{"compound": "O vacancy with 2 N in place of 2 O beside it near the interface of amorphous Al2O3 on β-Ga2O3(-201)", "system": "1.1 Å into the amorphous Al2O3 from interface 1", "method": "TASK", "remark": "one site in one model; a metastable level in HSE06; involves a charge at which two N have bonded as N2 or its anion; the defect moves or rebonds away from this site; includes a wider rearrangement of the stack; the same calculation in HSE06 missed its lab check", "Fermi-level position of the +2/+1 charge-state crossover above the β-Ga2O3 VBM [eV]": 2.13}